Computed values

ordered Cd₀.₂₅Hg₀.₇₅O (space group #221) / rMS-RPBEl (remark: doubtful: the cell and its end members may not have kept one structure) / mixing enthalpy with respect to Fm3̄m CdO and Fm3̄m HgO: 2.047 meV/atom